Calculated properties

r2SCAN+rVV10 predicts that the reaction SiH2Cl2(g) → SiHCl2* + H* (dissociative adsorption) at two neighbouring top atoms (bare Si and bare Si) on otherwise H-covered Si(111) (1.15 nm² cell) (remark: this method missed its lab check on barriers) has an activation barrier (from the adsorbed state) of 0.13 eV, a transition-state energy (relative to the separated reactants) of -0.18 eV, a reverse barrier of 2.37 eV and an overall barrier (largest rise from any state to a later one) of 0.13 eV.

rev-vdW-DF2//r2SCAN+rVV10 gives the reaction C4H10O3P* + H2 → BuPO3H2 + H* at a full inhibitor layer of butylphosphonic acid (bound by BuPO3H2 → PC4H10O3* + ½ H2; 5.4 per nm²) on bare (111) face of copper (lateral cell area: 1.48 nm²) (remark: r2SCAN+rVV10 missed its lab check on layers' densities and losses; includes a rearrangement of the surface; other bonds change too; the saddle may be that of another motion; the top comes before the co-reactant splits) an activation barrier (from the adsorbed state) of 1.00 eV.

RPBE//r2SCAN+rVV10 predicts that the reaction NH2* + aniline → NHPh* + NH3 (surface group's replacement) on β-Si3N4(10-10) functionalized with 4.5 NH2 and 4.5 NH per square nanometer (periodic cell with a 1.32 nm² cross section) (remark: not checked against measurements) has an activation barrier (from the adsorbed state) of 1.99 eV, a transition-state energy (relative to the separated reactants) of 2.12 eV, a reverse barrier (from the adsorbed products) of 1.68 eV and an overall barrier (largest rise from any state to a later one, desorption included) of 2.12 eV.

HSE06-D3(BJ)//r2SCAN+rVV10 gives the reaction O-MoCl4* + MeOH → O-MoCl3(OMe)* + HCl (co-reactant's ligand exchange; following O-H* + MoCl5 → O-MoCl4* + HCl; the grafted Mo is bonded to one O of the surface) on OH-terminated α-cristobalite SiO2(101), 4.9 single SiOH/nm² (1.63 nm² slab cell) (remark: r2SCAN+rVV10 missed its lab check on barriers; the saddle may be that of another motion) an activation barrier (from the adsorbed state) of 0.77 eV, a transition-state energy (relative to the separated reactants) of -0.25 eV, a reverse barrier (from the adsorbed products) of 0.06 eV and an overall barrier (largest rise from any state to a later one, desorption included) of 1.25 eV.

r2SCAN+rVV10 gives the reaction H* + H* → H2(g) (recombinative desorption) at the two atoms of one dimer (Si-H and Si-H) on H-terminated Si(001)-(2×1) with one subsurface Sn atom directly below the reaction site (2.36 nm² slab cell) (remark: this method missed its lab check on barriers) an activation barrier of 2.61 eV and a reverse barrier (from the adsorbed products) of 0.51 eV.

rev-vdW-DF2//r2SCAN+rVV10 gives the reaction C3H9OSi* + H2O → C3H10OSi + OH* at a full inhibitor layer of (dimethylamino)trimethylsilane (bound by SiMe3(NMe2) + H* → SiC3H9* + C2H7N; 3.9 per nm²) on amorphous Ta2O5 film surface with an areal OH density of 4.7/nm² (lateral cell area: 1.27 nm²) (remark: r2SCAN+rVV10 missed its lab check on layers' densities and losses; one patch of a glass that a learned potential made; the slab has a lower form) an activation barrier (from the adsorbed state) of 0.84 eV, a transition-state energy (relative to the separated reactants) of 0.17 eV, a reaction energy (from the separated reactants to the adsorbed products) of -0.31 eV, a reaction energy (from the separated reactants to the separated products) of 0.55 eV and a desorption energy of the gaseous product of 0.86 eV.

ωB97M-V//r2SCAN+rVV10 gives the reaction C3H9Si* + H2O → C3H10OSi + H* at a full inhibitor layer of hexamethyldisilazane (bound by SiMe3(NHSiMe3) + H* → SiC3H9* + SiC3H11N; 2.5 per nm²) on amorphous HfO2 film surface with an areal OH density of 6.7/nm² (lateral cell area: 1.19 nm²) (remark: r2SCAN+rVV10 missed its lab check on layers' densities and losses; one patch of a glass that a learned potential made) an activation barrier (from the adsorbed state) of 2.18 eV, a transition-state energy (relative to the separated reactants) of 1.16 eV, a reaction energy (from the separated reactants to the adsorbed products) of -0.34 eV, a reaction energy (from the separated reactants to the separated products) of 0.51 eV and a desorption energy of the gaseous product of 0.85 eV.

rev-vdW-DF2 on r2SCAN+rVV10 geometries predicts that the reaction Si-O + H2O → Si-OH + H-O of one molecule with one Si-O bond in a-CaMgSi2O6 (on average for 3 bonds taken as representative) (remark: barely checked against measurements; a learned potential made the glass; probably about 0.2 eV too low, to judge by coupled cluster on molecules; the search is unsure in glasses with a metal; at some sites the attacked bond doesn't fully break; includes the molecule's move from another atom, where it may react more easily; at some sites a higher saddle may lie on the way) has an activation barrier (from the molecule's lowest state beside the bond) of 1.13 eV.

rev-vdW-DF2//r2SCAN+rVV10 gives the reaction WF5* → WF4* + F* (further dissociation; following WF6 → WF5* + F*; the grafted W is bonded to four W of the surface) on W(110) surface, no adsorbates or surface termination groups (1.13 nm² slab cell) (remark: not checked against measurements) an activation barrier of 0.23 eV and a reverse barrier of 0.77 eV.

ωB97M-V//r2SCAN+rVV10 gives the reaction O-H* + (O)2Ti(OiPr)2* → (O)3Ti(OiPr)* + iPrOH (later ligand exchange; following O-H* + Ti(OiPr)4 → O-Ti(OiPr)3* + iPrOH and then O-H* + O-Ti(OiPr)3* → (O)2Ti(OiPr)2* + iPrOH; the grafted Ti is bonded to two O of the surface) on hydroxylated (001) surface of anatase TiO2, bearing 4.7 terminal OH groups per square nanometre (1.28 nm² slab cell) (remark: r2SCAN+rVV10 missed its lab check on barriers; may be largely strain) an activation barrier of 0.49 eV, a reverse barrier (from the adsorbed products) of 0.12 eV and an overall barrier (largest rise from any state to a later one, desorption included) of 1.02 eV.

r2SCAN+rVV10 gives the reaction BH3(g) → BH2* + H* (dissociative adsorption) at the two atoms of one dimer (bare Ge and bare Ge) on clean strained-Ge (001) surface (2×1, +1.5% in-plane strain) (2.64 nm² slab cell) (remark: this method missed its lab check on barriers) an activation barrier (from the adsorbed state) of 0.14 eV and a transition-state energy (relative to the separated reactants) of -1.37 eV.

ωB97M-V//r2SCAN+rVV10 predicts that the reaction Al(CH3)3(g) → Al(CH3)2* + CH3* (dissociative adsorption; Al(CH3)2 goes to the P atom and CH3 to the In atom) at the two atoms of one dimer (bare In and bare P) on mixed-dimer (2×4) reconstruction of clean InP(001) (2.77 nm² slab cell) (remark: r2SCAN+rVV10 missed its lab check on barriers) has an activation barrier (from the adsorbed state) of 0.03 eV, a transition-state energy (relative to the separated reactants) of -1.12 eV and a reverse barrier of 0.00 eV.

RPBE//r2SCAN+rVV10 gives the etch step (*Ge)GeCl3 → *GeCl + GeCl2(g) (GeCl2 leaving; once the site has reacted with 2 Cl2) on Si0.5Ge0.5(100) 2×1 with a single Cl bonded to each dimer atom (site where one germanium atom initially binds three chlorine atoms at 2.17, 2.17 and 2.18 Å and a second germanium at 2.57 Å, in-plane cell area 1.22 nm²) (remark: r2SCAN+rVV10 missed its lab check on barriers; a lower path may exist; includes the strain of a crowded layer; one random arrangement of the alloy) an activation barrier of -0.01 eV, a reverse barrier (from the adsorbed products) of 1.11 eV and an overall barrier (largest rise from any state to a later one, desorption included) of 0.00 eV.

RPBE//r2SCAN+rVV10 gives the reaction Si2H6(g) → Si2H5* + H* (dissociative adsorption; Si2H5 goes to the Si atom and H to the As atom) at the two atoms of one dimer (bare Si and bare As) on bare Si(001)-2×1 surface (2.36 nm² slab cell) (remark: r2SCAN+rVV10 missed its lab check on barriers; a lower path may exist) an activation barrier (from the adsorbed state) of 1.00 eV, a transition-state energy (relative to the separated reactants) of 1.14 eV and an overall barrier (largest rise from any state to a later one) of 1.14 eV.

rev-vdW-DF2//r2SCAN+rVV10 predicts that the etch step *CoCl + *Cl → CoCl2(g) (the Co is an adatom, and takes Cl from the terrace) on Co(0001) with 7.1 Cl per nm² on its terrace (0.84 nm² cell) (remark: not checked against measurements) has an activation barrier of 0.09 eV.

optB88-vdW//r2SCAN+rVV10 predicts that the reaction N-H* + RuO4 → N* and (RuO4·H)* on TiN(111), with a full layer of NH in the places of the next N (0.93 nm² cell) (remark: r2SCAN+rVV10 missed its lab check on barriers; a structure isn't fully relaxed; includes a rearrangement of the surface) has an activation barrier (from the adsorbed state) of 0.56 eV.

r2SCAN+rVV10 gives the reaction Hf(MeCp)2Me(OMe) → Hf(MeCp)2(OMe)* + Me* (Hf(MeCp)2Me(OMe) = methoxo(methyl)bis(methylcyclopentadienyl)hafnium) on bare (110) face of molybdenum (lateral cell area: 1.12 nm²) (remark: this method missed its lab check on barriers; crowded by its periodic images; the adsorbed molecule has a nearly broken bond) an activation barrier (from the adsorbed state) of 1.02 eV.

PBE0-D3(BJ) on r2SCAN+rVV10 geometries gives the reaction Zn-O + H2O → Zn-OH + H-O of one molecule with one Zn-O bond in amorphous InGaZnO4 (at the bond with the lowest transition state found) (remark: barely checked against measurements; a learned potential made the glass; probably about 0.2 eV too low, to judge by coupled cluster on molecules; the search is unsure in glasses with a metal; the molecule may have easier ways to react; the attacked bond doesn't fully break; includes the molecule's move from another atom, where it may react more easily) an activation barrier (from the molecule's lowest state beside the bond) of 0.28 eV.

r2SCAN+rVV10 gives the reaction H(g) + CH3* → CH2* + H2(g) (abstraction by a radical) at a surface C atom on otherwise H-covered 4H-SiC(000-1) (a neighbouring C bears H, 0.98 nm² cell) (remark: this method missed its lab check on barriers) an activation barrier (from the adsorbed state) of 0.11 eV, a transition-state energy (relative to the separated reactants) of 0.02 eV, a reverse barrier (from the adsorbed products) of 0.51 eV and an overall barrier (largest rise from any state to a later one, desorption included) of 0.11 eV.

r2SCAN+rVV10 predicts that the reaction [C5H7O2]* + Ru(EtCp)2 → EtCp* + [C5H7O2]Ru(EtCp)* (Ru(EtCp)2 = bis(ethylcyclopentadienyl)ruthenium) at a full inhibitor layer of acetylacetone (enol) (bound by Hacac + OH* → C5H7O2* + H2O; 3.6 per nm²) on amorphous Al2O3 film surface with an areal OH density of 7.2/nm² (lateral cell area: 1.11 nm²) (remark: not checked against measurements; a surface atom is drawn up, over an unknown barrier; crowded by its periodic images; from a constrained structure, not a true saddle; one patch of a glass that a learned potential made; the slab has a lower form) has an activation barrier (from the adsorbed state) of 4.34 eV.

HSE06-D3(BJ)//r2SCAN+rVV10 predicts that the reaction Cl* + H* → HCl(g) (recombinative desorption) at the two atoms of one dimer (Ge-Cl and Ge-H) on Si0.75Ge0.25(001)-(2×1) with H background coverage around the reaction site, fully strained to Si (−1.0%) (2.36 nm² slab cell) (remark: r2SCAN+rVV10 missed its lab check on barriers; one random arrangement of the alloy) has an activation barrier of 1.84 eV, a reverse barrier (from the adsorbed products) of 0.03 eV and an overall barrier (largest rise from any state to a later one, desorption included) of 2.15 eV.

RPBE//r2SCAN+rVV10 gives the reaction Zn(CH3)2(g) → ZnCH3* + CH3* (dissociative adsorption; ZnCH3 goes to the Ga atom and CH3 to the As atom) at the two atoms of one dimer (bare Ga and bare As) on α phase of the clean GaAs(001)-c(4×4) surface (mid-block dimer, 1.28 nm² periodic cell) (remark: r2SCAN+rVV10 missed its lab check on barriers; a barrierless path may exist; a lower path may exist) an activation barrier (from the adsorbed state) of 0.80 eV, a transition-state energy (relative to the separated reactants) of 1.18 eV, a reverse barrier (from an intermediate) of 1.49 eV and an overall barrier (largest rise from any state to a later one) of 1.18 eV.

r2SCAN+rVV10 predicts that the ligand transfer F* + GaCl3 → Cl* + GaFCl2, which hands Cl to a top Zn atom (originally bonded to 4 F and 1 O) on fluorinated wurtzite ZnO (10-10) surface with an F coverage of 11.9 nm⁻² (lateral cell area of 1.34 nm²) (remark: this method missed its lab check on barriers; a higher saddle may lie on the way; a lower path may exist; a surface atom is also pulled from its site; the barrier may be largely the molecule's release from another site; the surface is metastable, as it has a lower form) has an activation barrier (from the adsorbed state) of 0.85 eV, a transition-state energy (relative to the separated reactants) of -0.55 eV and a reverse barrier (from the adsorbed products) of 0.97 eV.

RPBE//r2SCAN+rVV10 predicts that the reaction Ga(CH3)3(g) + H* → Ga(CH3)2* + CH4(g) (exchange with a surface group; the molecule's C atom bonds to the surface group's H atom, and the rest of the molecule stays on the surface) at a surface Ga atom on H-passivated GaN(0001) (H adatoms at 0.75 per surface atom, 1.05 nm² cell) (remark: not checked against measurements; other bonds change too) has an activation barrier (from the start of the path) of 2.16 eV and a transition-state energy (relative to the separated reactants) of 1.96 eV.